[r2SCAN+U] (V0.375Fe0.625)2O3 (#167), disordered solid solution: mean absolute spin magnetic moment within V atomic spheres = 1.41 μB, mean absolute spin magnetic moment within Fe atomic spheres = 3.87 μB, mean absolute spin magnetic moment within O atomic spheres = 0.09 μB
[r2SCAN] PtPu(110) slab (#63), top layer Pt, then Pu: mean of the two principal surface stresses (tension positive) = 0.8 N/m
[r2SCAN+rVV10] Sn2SrAs2 (#166), neutral point defect V_As, As-rich: formation energy E_f = 2.41 eV
[r2SCAN] RhNi3Mg2(0001) slab (#166), top layer half a layer of Mg, then 3 Ni: electron work function = 3.83 eV
[RPA+ on HSE06's orbitals] bixbyite yttria, diffusion of interstitial S, 2- charge state (remark: In r2SCAN a form with the displaced host atom further from the guest, or the host further rearranged, lies up to 1.1 eV below the lowest compact form; this method missed its lab check): 3D migration barrier = 1.78 eV
[r2SCAN with HSE06 band edges] Pb2B2O5 (#1), point defect Ni_Pb, site 1a at 0.75 0.49 0.17: ε(1+/0) − E_v = 0.63 eV, E_c − ε(1+/0) = 3.13 eV, ε(0/1-) − E_v = 3.01 eV, E_c − ε(0/1-) = 0.75 eV
[r2SCAN+rVV10 with HSE06 band edges] Te4O9 (R-3), Te vacancy, site 18f at 0.02 0.28 0.58 (remark: further charges may be stable): luminescence band width at 300 K for capture of a hole by the defect with charge -4 = 0.44 eV
[r2SCAN+rVV10 with HSE06 band edges] AuAsS (#29), point defect N_S: ε(0/1-) − E_v = 0.31 eV, E_c − ε(0/1-) = 0.54 eV
[r2SCAN] half-Heusler BiNiDy(110) slab, top layer BiNiDy, then BiNiDy (remark: 4f levels left out): onset of empty surface states below the bulk CB edge = 0.10 eV, mean of the two principal surface stresses (tension positive) = 1.1 N/m
[r2SCAN] Hf2Pd2InBi (I-42d), (001) surface, ending in half a plane of Pd over Hf2InBi: mean of the two principal surface stresses (tension positive) = 1.7 N/m
[r2SCAN] ZrCoSi (Pnma), (101) surface, ending in Zr2Si over Co: surface relaxation Δz of the outer Zr atoms (relative to the slab center, outward positive) = -0.10 angstrom, surface relaxation Δz of the outer Si atoms (relative to the slab center, outward positive) = -0.10 angstrom
[r2SCAN with HSE06 band edges] ErMoO4Cl (C2/m), Cl vacancy (remark: further charges may be stable; 4f levels left out): ε(1+/0) − E_v = 2.45 eV, E_c − ε(1+/0) = 1.30 eV
[r2SCAN] MoSi2-type PdTi2(101) slab, top layer Ti, then Pd: γ_surf = 2.21 J/m²
[r2SCAN] Sr4PdO6 (R-3c), (01-12) surface, ending in half a plane of Sr over O: γ_surf = 1.30 J/m²
[r2SCAN] MoLa2O6(101) slab (#142), top layer O, then half a layer of O, La and Mo, from the bulk band edges: E_vac − E_VBM = 6.30 eV
[r2SCAN with HSE06 band edges] triclinic CaGe2O5, point defect Ca_Ge, site 1a at 0 0 0: ZPL energy for electron capture by the -1 charge state = 2.50 eV, structural relaxation energy after a defect of charge -1 captures an electron = 1.31 eV, average phonon energy for electron capture in charge state -1 = 65 meV, lower-bound Huang-Rhys factor for capture of an electron by the defect with charge -1 = 20.3, classical nonradiative multiphonon (NMP) barrier for electron capture in charge state -1 = 0.27 eV, peak emission energy E_em for electron capture at charge -1 (if radiative) = 1.19 eV
[HSE06] bixbyite scandia (#206), diffusion of interstitial La, 3+ charge state: 3D migration barrier = 2.73 eV
[r2SCAN with HSE06 band edges] monoclinic Y3ONS2 (#12), Mn substitutional on Y, lattice site 4i, frac. coords [0.39, 0, 0.06]: ε(2+/1+) − E_v = 0.82 eV, E_c − ε(2+/1+) = 2.41 eV, ε(1+/0) − E_v = 1.06 eV, E_c − ε(1+/0) = 2.18 eV, ε(0/1-) − E_v = 1.79 eV, E_c − ε(0/1-) = 1.45 eV
[r2SCAN with HSE06 band edges] Ca2TiSnSi2O10 (P-1), Si vacancy (remark: further charges may be stable): number of singly occupied orbitals in the +3 charge state = 1, number of singly occupied orbitals in the +2 charge state = 0.00, number of singly occupied orbitals in the +1 charge state = 1, number of singly occupied orbitals in the 0 charge state = 0.00, number of singly occupied orbitals in the -1 charge state = 1, number of singly occupied orbitals in the -3 charge state = 1
[r2SCAN on a learned potential's paths] delafossite LaCuO2 (R-3m), Cu migration by the vacancy mechanism, charge: 1, path: the easiest: migration barrier = 1.55 eV
[r2SCAN] HfGe(100) slab (#225), top layer HfGe, then HfGe: surface relaxation Δz of the outer Hf atoms (relative to the slab center, outward positive) = -0.14 angstrom, surface relaxation Δz of the outer Ge atoms (relative to the slab center, outward positive) = 0.17 angstrom
[r2SCAN+rVV10 with HSE06 band edges] RhSF (#156), point defect P_S: luminescence band width at 300 K for capture of a hole by the defect with charge -1 = 0.34 eV
[r2SCAN with HSE06 band edges] iron trialuminide (FeAl3) (#136), point defect Si_Al, site 8j at 0.34 0.34 0.26, in the growth that favours it most (remark: further charges may be stable): formation energy in the +1 charge state with the Fermi level at the valence band maximum = -0.30 eV, formation energy in the 0 charge state with the Fermi level at the valence band maximum = 0.35 eV
[r2SCAN] MnIr0.25Pd0.75 (#123), disordered solid solution: mean first-shell distance R for Mn–Ir pairs = 2.68 angstrom, mean first-shell distance R for Mn–Pd pairs = 2.70 angstrom, mean separation between nearest-neighbor iridium atoms = 2.80 angstrom, mean first-shell distance R for Ir–Pd pairs = 2.84 angstrom, mean separation between nearest-neighbor palladium atoms = 2.83 angstrom